Simulation summary

[HSE] 3C-SiC [F-43m], interstitial B (remark: further charges may be stable): zero-phonon energy for hole capture at a centre of charge +2 = 1.40 eV, lattice reorganization energy λ (h⁺ capture, initial q = +2) = 0.78 eV, free-to-bound emission peak (radiative hole capture, initial q = +2) = 0.62 eV
[r²SCAN] Ir2HfSi [Cmcm], Ir-193 Mossbauer data: ΔE_Q(Ir) = 2.73 mm/s, V_zz(Ir) = 16.1 ×10²¹ V/m², (V_xx − V_yy)/V_zz at the Ir site = 0.81
[GW (G0W0 from r2SCAN)] AgAsO3 [C2/m]: calculated energy gap = 2.60 eV
[r2SCAN+U] MnPO4·H2O [C2/c], evaluated at temperature T = 300 K: median lifetime of the phonons responsible for heat conduction = 6.5 ps